Simulation summary

Calculations on CaMgSi2P4 (space group I-4, no. 82) with DFT (PBEsol) yield an E_form of -0.5 eV per atom.
With DFT (PBEsol), we obtain for NbCu4 (space group I4/m, no. 87) an E_form of 0.1 eV per atom.